Calculated properties

Within an independent-particle absorption spectrum (r2SCAN, shifted to HSE06's gap), ordered In₀.₅Ga₀.₅Se (R3m) (gap: HSE06, wavelength: 821, thickness: 500) (remark: on HSE06's gap) is found to have an absorption coefficient at 821 nm of 0.79 per μm and a maximum theoretical power conversion efficiency (PCE) of a solar absorber layer 500 nm thick of 25.3 %.